First-principles data

At the r2SCAN+rVV10 level, Os(10$\bar{1}$1) [P6$_3$/mmc] deposited on YScO$_3$(110) [Pnma] shows a shortest distance across of 2.01 Å and an interface dipole of 2.89 eV.